DFT results

compound & system & theory & remark & result \\
\hline
the gas-phase reaction Ru(CO)4 → Ru(CO)3 + CO & - & a collision-limit estimate on PBE0-D3(BJ) & not checked against measurements & log10 of the upper-bound first-order rate constant (s⁻¹) in the high-pressure limit at 200 °C -1.6; log10 of the upper-bound first-order rate constant (s⁻¹) in the high-pressure limit at 300 °C 1.9 \\
CuAu-type In0.5Ga0.5As & Be-S pair (Be_Ga–S_As), In and Ga in alternate (001) planes (the real alloy is mostly random), charge 0, Cs symmetry, local vibrational mode: the 3rd highest of 3 & DFT (r2SCAN) & - & mode kinetic energy fraction on the defect Be 0.85; highest single-atom kinetic energy fraction of the mode among 3 As neighbors at 2.33 Å from the defect Be atom 0.04; fraction of the mode's kinetic energy on an As atom 2.33 Å from the defect's Be (2nd largest fraction among 3 such atoms) 0.03; kinetic energy distribution (KED) fraction for the 3rd most contributing of 3 As atoms located 2.33 Å from the defect Be 0.03; angle between the c axis and the displacement of the defect Be atom 58 deg \\